Computed values

We ran r²SCAN+D3(BJ)-ATM on monoclinic intermetallic AuAg₂ [C2/m] and found that its electronic density of states near the Fermi level (within about 0.2 eV) is 0.244 states/eV per atom. When tetragonal HfNb₂VC₄ (hafnium niobium vanadium carbide) [P4/mmm] is calculated with PET-MAD-S 1.6 (machine-learned potential) (remark: without LO-TO splitting), the highest optical phonon frequency at Γ is 677 cm-1.